Compound; Space group; Method; Magnetic moment [μB/atom]
MoLaCa2O6; P2_1/c, monoclinic; r2SCAN+U; 0.10
Pt3Rh12Mn; P4/mmm, tetragonal; r2SCAN; 0.08